Calculated properties

Q: What does r2SCAN+rVV10 give for the reaction GeH4(g) + Cl* → GeH3* + HCl(g) (exchange with a surface group; the two bonds swap partners) at a surface Si atom on Cl-covered Si(111) (1.15 nm² cell) (remark: its k-points omit Γ, so the gap may be too wide)?
A: The lowest unoccupied level of the slab (after the step, with any gaseous product gone, relative to vacuum) is -4.63 eV.